Calculated properties

Within GGA-PBE, Al2NP (P3m1) (on the lattice of Ga2NP) is found to have a ⟨d$_{NN}$⟩ of 2.069 Å and a mean radius of the first coordination shell around the aluminum site of 2.141 Å.
Within GGA-PBEsol, AuFeO$_2$ (C2/m, monoclinic) is found to have a cell volume per atom of 11.8 Å3/atom.